First-principles data

With rev-vdW-DF2, we obtain for the Rh(100) surface reaction CpH_ads → Cp_ads + H_ads (remark: this method missed its lab check) an activation barrier from the adsorbed reactant of 0.19 eV and an energy of the transition state relative to the gas-phase reactant of -2.45 eV.